monoclinic Mg₂Zr₃O₈ (C2/m) by r²SCAN -> formation energy per atom -3.38 eV per atom
trigonal Zn₆TeS₅ (P31m) by PBEsol -> formation energy per atom -0.72 eV per atom
rhombohedral CaCrH₆ (R-3) by HSE06 -> formation energy per atom 0.04 eV per atom
rhombohedral Sr₂TiPbO₆ (R-3) by HSE06 (remark: doubtful: it includes the strain energy of another functional's geometry) -> formation energy per atom -2.46 eV per atom